An O atom (bonded to 3 In and 1 Zn at 1.97 to 2.25 Å) in non-crystalline In–Ga–Zn oxide with [In]:[Ga]:[Zn] = 5:1:3 (pristine, quenched model 5) was studied in HSE06 on r²SCAN geometries (remark: such values missed their lab check; a learned potential made the glass), where its ¹⁷O quadrupolar coupling constant C_Q equals -2.07 MHz.

An O atom (bonded to 1 In and 2 Ga; 2.88 Å from the defect) at an O vacancy holding two H (charge +2; as one H on metal and a hydroxyl; the missing O was bonded to 2 In and 1 Ga; nearest metals Ga at 1.8 Å, In at 2.3 Å, In at 2.9 Å, In at 3.7 Å and Ga at 3.7 Å) in a-InGaO (In:Ga = 1:1) was studied in LAK on r²SCAN geometries (remark: such values missed their lab check; a learned potential made the glass), where its ¹⁷O quadrupolar coupling constant C_Q equals 3.75 MHz.